Calculated properties

compound; case; theory; remark; result
gaseous NbI5; name: niobium pentaiodide; CCSD(T)//ωB97X-D3(BJ); "not checked against measurements; includes a large, rough spin-orbit shift"; vertical ionization energy 8.51 eV
gaseous Co(NH2)(chd); name: amido(1,3-cyclohexadiene)cobalt; CCSD(T)//ωB97X-D3(BJ); "not checked against measurements; a ground state's spin is unsure; spin-contaminated"; "vertical ionization energy 7.08 eV; adiabatic ionization energy 6.64 eV; vertical electron affinity 0.47 eV; adiabatic electron affinity 0.56 eV"
gaseous NbO(OH)(OiPr)2; name: hydroxodiisopropoxooxoniobium; ωB97M-V//ωB97X-D3(BJ); not checked against measurements; "vertical ionization energy 10.07 eV; adiabatic ionization energy 9.32 eV; adiabatic electron affinity 0.06 eV; anion vertical detachment energy 1.16 eV"
gaseous Cu(nacnac)(PF3); name: (N,N'-dimethyl-2,4-pentanediiminato)(trifluorophosphine)copper; ωB97M-V//ωB97X-D3(BJ); not checked against measurements; "vertical ionization energy 6.84 eV; adiabatic ionization energy 6.66 eV; adiabatic electron affinity 0.04 eV; anion vertical detachment energy 2.70 eV"
gaseous VF5; name: vanadium pentafluoride; CCSD(T)//ωB97X-D3(BJ); not checked against measurements; "vertical ionization energy 14.93 eV; adiabatic ionization energy 12.96 eV"
gaseous MnCp(CO)(PF3); name: carbonyl(cyclopentadienyl)(trifluorophosphine)manganese; ωB97M-V//ωB97X-D3(BJ); "not checked against measurements; a ground state's spin is unsure"; "vertical ionization energy 7.04 eV; adiabatic ionization energy 6.60 eV; vertical electron affinity 1.03 eV; adiabatic electron affinity 1.47 eV"
gaseous YH(OiPr)2; name: hydridodiisopropoxoyttrium; PBE0-D3(BJ)//ωB97X-D3(BJ); not checked against measurements; "vertical ionization energy 8.40 eV; adiabatic ionization energy (the cation is rearranged) 6.96 eV; vertical electron affinity 0.40 eV; adiabatic electron affinity 0.65 eV; anion vertical detachment energy 0.79 eV"
gaseous MgH(NiPr2); name: (diisopropylamido)hydridomagnesium; r2SCAN-D4//ωB97X-D3(BJ); not checked against measurements; "vertical ionization energy 7.10 eV; adiabatic ionization energy 6.83 eV"
gaseous SeMe(OtBu); name: (tert-butoxo)(methyl)selenium; ωB97M-V//ωB97X-D3(BJ); not checked against measurements; "vertical ionization energy 8.21 eV; adiabatic ionization energy 7.69 eV; adiabatic electron affinity 0.36 eV"
gaseous GaMe2(nBu); name: butyldimethylgallium; CCSD(T)//ωB97X-D3(BJ); -; vertical ionization energy 9.03 eV
gaseous WO2(OtBu)2; name: bis(tert-butoxo)dioxotungsten; ωB97M-V//ωB97X-D3(BJ); not checked against measurements; "vertical ionization energy 10.34 eV; adiabatic ionization energy 9.61 eV; adiabatic electron affinity 0.86 eV; anion vertical detachment energy 2.03 eV"
gaseous Ti(CH2Ph)Cl3; name: (benzyl)trichlorotitanium; r2SCAN-D4//ωB97X-D3(BJ); not checked against measurements; "vertical ionization energy 8.30 eV; adiabatic ionization energy 7.96 eV; vertical electron affinity 1.57 eV; adiabatic electron affinity 2.08 eV; anion vertical detachment energy 2.35 eV"
gaseous MgCl(NEt2); name: chloro(diethylamido)magnesium; CCSD(T)//ωB97X-D3(BJ); not checked against measurements; "vertical ionization energy 7.77 eV; adiabatic ionization energy 7.51 eV; adiabatic electron affinity 0.59 eV; anion vertical detachment energy 1.53 eV"
gaseous SnCl3(hfac); name: trichloro(hexafluoroacetylacetonato)tin; r2SCAN-D4//ωB97X-D3(BJ); not checked against measurements; "vertical ionization energy 10.13 eV; adiabatic ionization energy 9.89 eV; vertical electron affinity 2.19 eV; adiabatic electron affinity 2.97 eV; anion vertical detachment energy 3.47 eV"
gaseous GaMe3(py); name: trimethyl(pyridine)gallium; B2GP-PLYP-D3(BJ)//ωB97X-D3(BJ); not checked against measurements; "vertical ionization energy 8.43 eV; adiabatic ionization energy 7.36 eV; vertical electron affinity 0.03 eV; adiabatic electron affinity 0.48 eV; anion vertical detachment energy 0.70 eV"
gaseous BMe3(SMe2); name: (dimethyl sulfide)trimethylboron; r2SCAN-D4//ωB97X-D3(BJ); not checked against measurements; "vertical ionization energy 8.98 eV; adiabatic ionization energy 8.15 eV"
gaseous NbCl5(C2H4); name: pentachloro(ethylene)niobium; PBE0-D3(BJ)//ωB97X-D3(BJ); not checked against measurements; "vertical ionization energy 10.32 eV; adiabatic ionization energy (the cation is rearranged) 9.01 eV; vertical electron affinity 2.74 eV; adiabatic electron affinity 3.16 eV; anion vertical detachment energy 3.41 eV"
gaseous Y(NH2)(NMe2)2; name: amidobis(dimethylamido)yttrium; r2SCAN-D4//ωB97X-D3(BJ); not checked against measurements; "vertical ionization energy 6.74 eV; adiabatic ionization energy 6.65 eV; adiabatic electron affinity 0.45 eV; anion vertical detachment energy 0.65 eV"
gaseous TaF4(OH); name: tetrafluoro(hydroxo)tantalum; CCSD(T)//ωB97X-D3(BJ); not checked against measurements; "vertical ionization energy 13.82 eV; adiabatic ionization energy 11.58 eV; vertical electron affinity 0.19 eV; adiabatic electron affinity 0.96 eV; anion vertical detachment energy 2.12 eV"
gaseous MnCp(CO)(SMe2); name: carbonyl(cyclopentadienyl)(dimethyl sulfide)manganese; ωB97M-V//ωB97X-D3(BJ); not checked against measurements; vertical ionization energy 5.96 eV
gaseous SbH(tBu)2; name: bis(tert-butyl)hydridoantimony; ωB97M-V//ωB97X-D3(BJ); not checked against measurements; "vertical ionization energy 8.00 eV; adiabatic ionization energy 7.53 eV"
gaseous HfH(NMe2)2; name: bis(dimethylamido)hydridohafnium; CCSD(T)//ωB97X-D3(BJ); not checked against measurements; "vertical ionization energy 5.86 eV; adiabatic ionization energy 5.73 eV; anion vertical detachment energy 0.41 eV"
gaseous La(OAc)3; name: tris(acetato)lanthanum; PBE0-D3(BJ)//ωB97X-D3(BJ); not checked against measurements; "vertical ionization energy 9.71 eV; adiabatic ionization energy (the cation is rearranged) 9.22 eV"
gaseous CoCl2(NMe3); name: dichloro(trimethylamine)cobalt; r2SCAN-D4//ωB97X-D3(BJ); "not checked against measurements; this method's vertical and adiabatic electronic energies are in an impossible order, so at least one is poor"; vertical ionization energy 8.45 eV
gaseous InMe2(tBu); name: (tert-butyl)dimethylindium; CCSD(T)//ωB97X-D3(BJ); not checked against measurements; "vertical ionization energy 8.07 eV; adiabatic ionization energy 7.15 eV; adiabatic electron affinity 0.47 eV; anion vertical detachment energy 1.13 eV"
gaseous SnCl3(NMe2); name: trichloro(dimethylamido)tin; CCSD(T)//ωB97X-D3(BJ); not checked against measurements; "vertical ionization energy 9.11 eV; adiabatic ionization energy 8.39 eV; vertical electron affinity 0.54 eV; adiabatic electron affinity 1.91 eV; anion vertical detachment energy 3.17 eV"
gaseous Pt(MeCp)HMe2; name: hydridodimethyl(methylcyclopentadienyl)platinum; r2SCAN-D4//ωB97X-D3(BJ); not checked against measurements; "vertical ionization energy 7.79 eV; adiabatic ionization energy (the cation is rearranged) 7.04 eV; adiabatic electron affinity (the anion is rearranged) 0.33 eV; anion vertical detachment energy (the anion is rearranged) 1.97 eV"